Simulation summary

RPBE on rescaled r2SCAN geometries predicts that an unsupported 0.21-nm-thick nanosheet with (110) faces, made of OsSi (osmium monosilicide) (space group Pm3̄m) (conduction along [001] at 300 K, thickness of 1 atomic plane) (remark: not checked against measurements) has a ballistic Landauer conductance per width of 4.45 G₀/nm, an area-normalized ballistic conductance of 1.64 ×10¹⁵ S/m², an area-normalized ballistic conductance relative to bulk of 3.60, a conductivity ratio σ/σ_bulk assuming equal, constant relaxation times of 1.84 and a percentage of ballistic conductance carried by majority-spin electrons of 36 %. RPBE on rescaled r2SCAN geometries gives an unsupported 2.94-nm-thick nanosheet with (110) faces, made of MoSi₂ (molybdenum disilicide) (space group I4/mmm) (slab of 13 atomic layers, ordered O adlayer (5.6 atoms/nm²) on the top surface, 300 K, transport along [11̄1̄]) (remark: not checked against measurements) a ballistic Landauer conductance per unit width at μ − E_F = -0.2 eV of 6.36 G₀/nm, a ballistic Landauer conductance per unit width at μ − E_F = -0.1 eV of 6.09 G₀/nm, a ballistic Landauer conductance per unit width at μ − E_F = +0.1 eV of 9.11 G₀/nm and a ballistic Landauer conductance per unit width at μ − E_F = +0.2 eV of 9.48 G₀/nm. PBEsol on rescaled r2SCAN geometries gives an unsupported 0.48-nm-thick nanosheet with (110) faces, made of ZrSi₂ (zirconium disilicide) (space group Cmcm) (8-layer slab, Si-terminated on both sides, outermost Si–Si interlayer spacing 0.37 Å before relaxation, transport along [11̄0] at 300 K) (remark: not checked against measurements; partly reconstructed from the ideal cut) a ballistic Landauer conductance per width of 1.76 G₀/nm, an area-normalized ballistic conductance of 0.288 ×10¹⁵ S/m², an area-normalized ballistic conductance relative to bulk of 1.19 and a conductivity ratio σ/σ_bulk assuming equal, constant relaxation times of 1.15. PBEsol on rescaled r2SCAN geometries gives an unsupported 0.64-nm-thick nanosheet with (111) faces, made of Nb₃Al (triniobium aluminide) (space group Pm3̄n) (9-atomic-layer slab, Al termination on both surfaces, 300 K, current ∥ [12̄1]) (remark: not checked against measurements) a ballistic Landauer conductance per unit width at μ − E_F = -0.2 eV of 3.58 G₀/nm, a ballistic Landauer conductance per unit width at μ − E_F = -0.1 eV of 3.45 G₀/nm, a ballistic Landauer conductance per unit width at μ − E_F = +0.1 eV of 2.58 G₀/nm and a ballistic Landauer conductance per unit width at μ − E_F = +0.2 eV of 2.23 G₀/nm.